Calculated properties

Compound	Space group	Case	Theory	Remark	Result
URu₂Si₂	I4/mmm	(100) facet, 8.2 Å film	N12	not the ground state	net spin moment 0.39 μB per atom
Ba₂Cu₆P₃	P6̄2m	-	PBEsol	-	ΔHf -0.45 eV/atom